Calculated properties

ordered Ba0.5Sr0.5TaO3 in P4/mmm, neutral vacant Ta site, cell size N_atoms = 30
functional: DFT (r2SCAN)
density of states within about 0.4 eV of the Fermi level: 0.105 states/eV per atom

SrGaAl2Si in P-3m1, In at the Ga position, 1/8 substitution
functional: DFT-PBE
density of states within about 0.4 eV of the Fermi level: 0.313 states/eV per atom

CsMn2P2 in I4/mmm, Ba at the Cs position, 1/5 substitution
functional: DFT-PBEsol
density of states within about 0.4 eV of the Fermi level: 0.696 states/eV per atom
spin polarisation near the Fermi level: -56.36 %
net spin moment of the cell: 16.84 μB
largest spin moment on one atom: 1.736 μB

Ca2Pd3Ge in R-3m, neutral Ca antisite on the Ge site, cell size N_atoms = 24
functional: DFT (r2SCAN)
density of states within about 0.4 eV of the Fermi level: 0.426 states/eV per atom

Mn4Pt5Ni7 in Cmm2
functional: DFT-PBE
density of states within about 0.4 eV of the Fermi level: 0.920 states/eV per atom
spin polarisation near the Fermi level: 13.77 %
largest spin moment on one atom: 3.336 μB

ordered Ta3Sn0.5Ge0.5 in Pm-3
functional: DFT-PBEsol
remark: doubtful
density of states within about 0.4 eV of the Fermi level: 0.888 states/eV per atom

MoN in P63/mmc
functional: PBE+SOC
density of states within about 0.4 eV of the Fermi level: 0.420 states/eV per atom

FeNiB2 in Amm2
functional: DFT-PBE
density of states within about 0.4 eV of the Fermi level: 0.415 states/eV per atom
spin polarisation near the Fermi level: -1.22 %
largest spin moment on one atom: 1.158 μB

TiTaO4 in I41md
functional: DFT (r2SCAN)
density of states within about 0.4 eV of the Fermi level: 0.208 states/eV per atom
spin polarisation near the Fermi level: 79.30 %
largest spin moment on one atom: 0.625 μB

InGaSb2 in Cm
functional: DFT (LDA)
density of states within about 0.4 eV of the Fermi level: 0.406 states/eV per atom

HfZr2TiSi4 in Pm, Ta substituting for Zr (site 1 of 2), 12.5% Ta
functional: DFT-PBEsol
density of states within about 0.4 eV of the Fermi level: 0.335 states/eV per atom

Au5CuSn6 in R-3, Zn at the Au position (site 2 of 3), 10% Zn doping
functional: DFT-PBE
density of states within about 0.4 eV of the Fermi level: 0.376 states/eV per atom

Ti2NF2Br in Pmmm, Te at the Br position, 16.7% Te doping
functional: DFT-PBEsol
density of states within about 0.4 eV of the Fermi level: 0.369 states/eV per atom

Be4PdZn in F-43m, Ni at the Zn position, 1/4 substitution
functional: vdW-DF-C09
density of states within about 0.4 eV of the Fermi level: 0.180 states/eV per atom

ScHf5 in P-62m, Ta at the Sc position, 1/6 substitution
functional: DFT-PBEsol
density of states within about 0.4 eV of the Fermi level: 0.862 states/eV per atom

Sn in P63/mmc
functional: DFT (r2SCAN)
density of states within about 0.4 eV of the Fermi level: 0.060 states/eV per atom

NbMo3O8, isolated sheet
functional: optB88-vdW
density of states within about 0.4 eV of the Fermi level: 0.137 states/eV per atom

TaW3S8 in Pmm2, neutral S vacancy (site 4 of 4), 24-atom cell
functional: DFT-PBEsol
density of states within about 0.4 eV of the Fermi level: 0.166 states/eV per atom

Co3Pt2Ni3 in P-4m2, Cu substituting for Ni (next to 4 Co, 4 Ni and 4 Pt), under +0.8% of biaxial strain in the (001) plane, 8.33% Cu
functional: DFT (LDA)
density of states within about 0.4 eV of the Fermi level: 1.315 states/eV per atom
spin polarisation near the Fermi level: -41.90 %
net spin moment of the cell: 28.11 μB
largest spin moment on one atom: 1.632 μB

LiTiO2 in I41/amd, neutral C in an interstitial position, cell size N_atoms = 32
functional: DFT (r2SCAN)
density of states within about 0.4 eV of the Fermi level: 0.281 states/eV per atom

YSe in I4/mmm, neutral vacant Se site, 32-atom simulation cell, -2% equibiaxial strain parallel to (001)
functional: DFT-PBEsol
density of states within about 0.4 eV of the Fermi level: 0.493 states/eV per atom

SnSi2Ge3 in P3m1, neutral vacant Si site (site 2 of 2), cell size N_atoms = 24
functional: DFT-PBE
density of states within about 0.4 eV of the Fermi level: 0.232 states/eV per atom

TiPtSe2Te2, Bi at the Te position (next to 3 Ti) in a sheet, 1/8 substitution
functional: rev-vdW-DF2
density of states within about 0.4 eV of the Fermi level: 0.407 states/eV per atom

Hf4AlGe in I422
functional: DFT (LDA)
density of states within about 0.4 eV of the Fermi level: 0.697 states/eV per atom

RuAu4 in R-3m, Pt at the Ru position, +1.5% (0001) biaxial strain ({111} of the parent cubic lattice), 25% Pt-doped
functional: PW91
density of states within about 0.4 eV of the Fermi level: 0.713 states/eV per atom
spin polarisation near the Fermi level: -5.44 %
net spin moment of the cell: 2.02 μB
largest spin moment on one atom: 0.606 μB

ordered Hf0.5Zr0.5N in Pmma
functional: DFT-PBEsol
density of states within about 0.4 eV of the Fermi level: 0.250 states/eV per atom
shear modulus (Hill average): 166.8 GPa
Young's modulus (Hill average): 416.2 GPa
Poisson's ratio (Hill average): 0.248

Sn3ZnO4 in Cmmm
functional: DFT-PBEsol
density of states within about 0.4 eV of the Fermi level: 0.232 states/eV per atom

SnSi5C3Ge3 in Pm
functional: rev-vdW-DF2
density of states within about 0.4 eV of the Fermi level: 0.095 states/eV per atom

Ta2W3CN4 in P-6m2, O at the N position (next to 6 W), 8.33% O doping
functional: DFT (r2SCAN)
density of states within about 0.4 eV of the Fermi level: 0.333 states/eV per atom

TaW2MoS8 in P3m1, neutral S-on-W antisite (site 2 of 2), 36-atom cell
functional: PBE+D3(BJ)
density of states within about 0.4 eV of the Fermi level: 0.240 states/eV per atom

HfTiC2 in C2/m, Nb substituting for Ti, 12.5% Nb
functional: DFT-PBEsol
density of states within about 0.4 eV of the Fermi level: 0.172 states/eV per atom

ordered Si0.5Sn0.5 in Cm
functional: DFT (r2SCAN)
density of states within about 0.4 eV of the Fermi level: 0.087 states/eV per atom